r2SCAN+D3(BJ) run on Ga4Te3S (P1), Si substituting for Ga (site 4 of 4), 1 in 16 finished: unit-cell edge length a = 3.967 Å, unit-cell parameter b = 6.812 Å, lattice constant c = 8.613 Å, mean dopant-site bond length (CN = 4) = 2.529 Å, ΔV/V (per-atom volumes) = -0.371 %
PBEsol run on Y3InAl4O12 (R3) finished: enthalpy of formation = -3.0 eV atom⁻¹